Simulation summary

At the DFT (r2SCAN) level, the (111) twin boundary of MnP-structure NiSi doped with C on an interstitial site (Γ = 1/1.14 atoms/nm²) (remark: not checked against measurements) shows a segregation energy at the most stable site, relative to an interstitial site in bulk NiSi (negative = favourable) of -1.70 eV.